Calculated properties

We ran transition-state theory with Eckart tunneling on r2SCAN-D4//ωB97X-D3(BJ) on the gas-phase ligand exchange SiBr4 + Al(N(CH3)2)3 → SiBr3N(CH3)2 + Al(N(CH3)2)2Br (remark: not checked against measurements) and found that its log10 of the bimolecular rate constant in cm³/(molecule·s) at 100 °C (high-pressure limit) is -18.4, its log10 of the bimolecular rate constant in cm³/(molecule·s) at 200 °C (high-pressure limit) is -17.9, its log10 of the bimolecular rate constant in cm³/(molecule·s) at 300 °C (high-pressure limit) is -17.5 and its log10 of the bimolecular rate constant in cm³/(molecule·s) at 400 °C (high-pressure limit) is -17.2. We ran r2SCAN on HSE06 geometries on a scandium dopant on a zirconium site complexed with an yttrium dopant on a zirconium site in m-ZrO₂ (charge -1, spin 1/2, about C1 symmetry, nucleus: Sc with 7 O at 2.08 to 2.28 Å, part of the defect, 2.15 Å from the atom with the most spin) (remark: this charge is never the stable one) and found that its net unpaired spin inside the atomic Voronoi polyhedron is -0.013 electrons. We ran PBEsol on an isolated Pt adatom at a close-packed step edge of Ir(100) and found that its step-foot site energy referenced to the terrace is -0.342 eV. We ran harmonic transition-state theory on RPBE//rev-vdW-DF2 on the step CH₃CH₂OH* → CH₃CHOH* + H* on TMM-precovered Ru(0001) (2.9 TMM/nm²) (1.02 nm² cell, tmm: trimethylenemethane) and found that its log10 of the forward rate constant in s⁻¹ at 200 °C is -15.4, its log10 of the forward rate constant in s⁻¹ at 300 °C is -10.8, its log10 of the forward rate constant in s⁻¹ at 400 °C is -7.6, its log10 of the reverse rate constant in s⁻¹ at 300 °C, per site at unit coverages is 7.2 and its log₁₀ of the reaction probability per gas-surface collision at 300 °C, without blocking by the layer is -27.4.